Simulation summary

formula & space group & case & theory & result \\
\hline
CoCr2Se4 & C2/m & +3% biaxial strain in the (001) plane & PBEsol & longest Se–neighbour distance in the first coordination sphere 2.576 Å; strain perpendicular to the (001) plane -2.305 % \\
Cd₃Zn₂Se₃Te₂ & #8 & -0.75% uniaxial strain along [100] & r²SCAN & longest Se–neighbour distance in the first coordination sphere 2.683 Å; average lateral strain 0.238 % \\
Ge₃Se₂S & #38 & +0.8% biaxial strain in the (001) plane & r2SCAN+rVV10 & longest Se–neighbour distance in the first coordination sphere 2.762 Å; strain perpendicular to the (001) plane -0.535 % \\
Cd₈Mg₂SeSTe₈ & #1 & at 1.5 GPa & r²SCAN & longest Se–neighbour distance in the first coordination sphere 2.688 Å; ΔV/V0 -3.245 % \\
W2MoReSe8 & Imm2 & +2% biaxial strain in the (010) plane & r2SCAN+D3(BJ) & longest Se–neighbour distance in the first coordination sphere 2.584 Å; strain perpendicular to the (010) plane -1.214 % \\
Mg₂Ge₂Se₃Te₃ & #8 & -1% biaxial strain in the (001) plane & r2SCAN+rVV10 & longest Se–neighbour distance in the first coordination sphere 3.427 Å; strain perpendicular to the (001) plane 1.589 % \\
Cu₄Cd₂Ge₂SeSTe₆ & #8 & +1.5% biaxial strain in the (001) plane & PBEsol & longest Se–neighbour distance in the first coordination sphere 2.659 Å; strain perpendicular to the (001) plane -1.303 % \\
Sn₄SeS₃ & #6 & -3.6% biaxial strain in the (010) plane & HSE06 & longest Se–neighbour distance in the first coordination sphere 3.219 Å \\
As₄Se₂S₃ & #15 & -3.6% uniaxial strain along [100] & r2SCAN+D3(BJ) & longest Se–neighbour distance in the first coordination sphere 2.443 Å; average lateral strain 0.465 % \\
V₂SSe₃ & #31 & +1.5% biaxial strain in the (001) plane & r2SCAN+rVV10 & longest Se–neighbour distance in the first coordination sphere 2.611 Å; strain perpendicular to the (001) plane -1.276 % \\
C₆H₂B₂Cl₂Se₄ & #2 & - & r2SCAN+D3(BJ) & longest Se–neighbour distance in the first coordination sphere 1.927 Å \\
Sn2Te2Se & Cmc21 & -0.75% uniaxial strain along [100] & PBEsol & longest Se–neighbour distance in the first coordination sphere 2.994 Å; average lateral strain 0.297 % \\